Computed values

compound  symmetry  system  method  result
magnesium zinc gallium selenide Mg8Zn3GaSe12  Cm  -  HSEsol  mean atomic volume 24.9 Å³/atom
Zn3As2Se6  I-43m  Cu-on-Zn substitution  the study of a defect (r2SCAN+rVV10, against HSE06's band edges, with one trapped carrier's self-interaction removed)  defect formation energy (DFE) with E_F at the center of the band gap, under defect-favoring growth conditions 0.18 eV
(2-1-14)-oriented ScBiTeO6 surface  P-31c  -  DFT-r2SCAN  surface energy per unit area 0.96 J/m^2
Ta3NbSi2  Cmmm  (100) surface  DFT-r2SCAN  work function 4.55 eV
Bi2TiO5  Cm  no spin  DFT-r2SCAN  computed minimum direct band gap 2.99 eV
strontium platinum oxide SrPt3O6  Immm  -  r2SCAN (on a learned potential's structures, which DFT didn't relax again where its forces were small, with any size correction from that potential's own relaxations)  O vacancy migration barrier along the lowest-energy path 2.76 eV
MnFe3As8  P2/m  (110) surface, slab: large  RPBE  DFT (RPBE) adsorption energy for H* -0.04 eV; DFT (RPBE) adsorption energy for Cl* -0.58 eV; RPBE adsorption energy difference E_ads(H) − E_ads(Cl) 0.54 eV
indium gallium selenide InGa3Se5  P3m1  (0001)-oriented surface  r2SCAN+rVV10  surface energy per unit area 0.15 J/m^2
Al2Y2SrGe2Te3  R3m  -  r2SCAN+rVV10  calculated density 4.95 g/cm³; energy above the lowest-energy combination of other phases 87 meV atom⁻¹; E_coh 4.42 eV per atom; electronic DOS g(E_F) 0.08 per eV per atom
Sc4Si3  I-43d  -  DFT-r2SCAN  shear modulus 57 GPa; Young's modulus of elasticity 140 GPa
Sr2GeVO6  I4/mmm  -  r2SCAN+U  net magnetization 0.00 μB per atom
AgBe2AlTe4  I-42m  (001) surface  r2SCAN+rVV10  surface energy per unit area 0.58 J/m^2